compound & space group & system & lab value & theory & result \\
\hline
SnPbSSe & R3m & uniaxially strained by +1.6% along [1-100] & - & PBEsol & volume 26.1 Å³/atom \\
AlB2-type TaB2 & P6/mmm & -1.2% biaxial strain in the (10-10) plane & unstrained TaB2 (P6/mmm): band gap = 0 eV (metallic, no gap) & HSE06 & calculated band gap 0.00 eV \\